Within r2SCAN+rVV10, Hg<sub>2</sub>WO<sub>4</sub> (mercurous tungstate) (C2/c) is found to have a mass density of 9.67 g/cm3, an energy above the convex hull of competing phases of -24 meV atom⁻¹ and a cohesive energy (E<sub>coh</sub>) of 4.55 eV per atom. InVO4 (Cmcm) was studied in r2SCAN, where its electron polaron level below the CBM equals 1.41 eV, its energy gain on self-trapping of an excess electron equals 0.50 eV and its depth of the self-trapped electron level on V equals 1.41 eV.